Q: What does r²SCAN + dilute-defect thermodynamics give for an added W atom in W5Si3 (I4/mcm) (having taken the site of one Si, which it pushed off) (remark: not checked against measurements; may not be converged with the cell's size)?
A: The effective energy of formation of the defect at low temperature, stoichiometric crystal is 5.58 eV.

Task: estimate the PBEsol on HSE06 geometries result for Ca_Ga–In_Ga in monoclinic Ga2O3 (charge +1, spin 1, on the Ga site with 6 O at a mean 2.00 Å and the Ga site with 6 O at a mean 2.00 Å, about C1 symmetry, nucleus: Ga with 6 O at 1.92 to 2.08 Å, 2.08 Å from the atom with the most spin).
Answer: e²qQ/h for ⁶⁹Ga 13.0 MHz and Voronoi spin population of the atom -0.004 electrons

Q: What does PBEsol ΔSCF on r²SCAN+rVV10 geometries give for a surface Hf atom (bonded to 6 O, and to O of the adsorbate; 1.6 Å below the adsorbate-free surface's top heavy atom) beside the adsorbed product of the step O-H* + O-Zr(OH)3* → (O)2Zr(OH)2* + H2O (earlier: ZrCl4 binds at O-H and loses Cl as HCl, then H2O replaces the grafted group's Cl with OH, releasing HCl (three times)) on hydroxylated monoclinic HfO2(-111) surface (2.3 terminal OH/nm², 2.3 bridging OH/nm²) (at a coverage of 0.76/nm²) (remark: its lab check passed, but had no case like this; its calibration, in a metal, may not carry over; the product may have lower forms; less sure for a transition metal in a compound)?
A: The Hf 4f7/2 binding energy (referenced to the vacuum level of the adsorbate-free surface, calibrated to one measured line) is 21.22 eV.

Task: estimate the r2SCAN result for an interstitial Ca solute atom in amorphous Si:H with c_H = 10 at.% (net charge +2, mean of the cells) (remark: a learned potential made the glass; a saddle is unconfirmed).
Answer: total magnetic moment at the transition state of migration 0.0 Bohr magnetons, Ca nearest-neighbor distance at the top of the migration barrier 2.46 Å and distortion energy of the amorphous matrix at the saddle point for migration 1.03 eV